[LAK on r2SCAN geometries] Si3Ge (P-4m2) doped with titanium to 7.5×10²⁰ cm⁻³ (2.08% of the silicon sites), ordered alloy, periodic array of neutral dopants, site beside 2 Si and 2 Ge, at the undoped r2SCAN lattice, no spin-orbit coupling (remark: not checked against measurements): mean energy of the Ti d level in the conduction band (above the valence band edge) = 1.48 eV, bottom of the Ti d level in the conduction band (above the valence band edge) = 1.01 eV, top of the Ti d level in the conduction band (above the valence band edge) = 2.61 eV, filling of the Ti d level in the conduction band = 0.0 %, share on Ti of the Ti d level in the conduction band = 57 %
[TASK on r2SCAN geometries] 3C-SiC (F-43m) at a substitutional Ti doping level of 7.6×10²⁰/cm³ (1.56% of Si sites), periodic dopants in charge state q = 0, undoped lattice parameters from r2SCAN, w/o SOC (remark: not checked against measurements): mean energy of the Ti d level in the conduction band (above the valence band edge) = 3.44 eV, bottom of the Ti d level in the conduction band (above the valence band edge) = 2.88 eV, top of the Ti d level in the conduction band (above the valence band edge) = 4.74 eV, filling of the Ti d level in the conduction band = 0.0 %, share on Ti of the Ti d level in the conduction band = 55 %